Computed values

Hf$_{3}$SnO$_{8}$ (P$\bar{4}$3m, No. 215)
functional: GGA-PBE
remark: doubtful
effective mass of electrons: 0.67 m_0

Li3N (P6/mmm), +1% biaxial strain in the (0001) plane
functional: GGA-PBEsol
ΔE vs. the undeformed cell: 0.992 meV/atom
average in-plane normal stress (+ tensile, − compressive): 1.508 GPa

La$_{2}$Y$_{2}$N$_{3}$F$_{3}$ (Pm, No. 6), +1.6% [001] uniaxial strain, lateral dimensions fixed
functional: GGA-PBE
harmonic mean of the directional hole effective masses: 1.296 m_0
ΔE vs. the undeformed cell: 1.608 meV/atom
stress along the uniaxial loading direction (positive for tension): 2.150 GPa

CdHgS$_{2}$ (R3m, No. 160)
functional: GGA-PBE
remark: without LO-TO splitting
highest Γ-point phonon frequency: 275 cm^-1

ScIn$_{2}$GaO$_{6}$ (R3, No. 146)
functional: DFT-LDA
calculated minimum direct band gap: 2.591 eV

BaAuFeAs$_{2}$ (F222, No. 22)
functional: RPBE
DOS near E$_{F}$ (about ±0.4 eV): 0.412 states/eV per atom
largest single-site spin moment (m$_{max}$): 3.029 μB

TaMoSeTe$_{3}$, freestanding sheet
functional: rev-vdW-DF2
remark: doubtful
E$_{vac}$ − E$_{F}$: 5.0 eV

SiC (Pmm2, No. 25), ε$_{biax}$ = +2.4% in the (010) plane, all other strains zero
functional: r²SCAN
mean nearest-neighbour distance: 1.845 Å
smallest first-neighbour distance of carbon: 1.611 Å
d$_{max}$ from C to its first coordination shell: 1.921 Å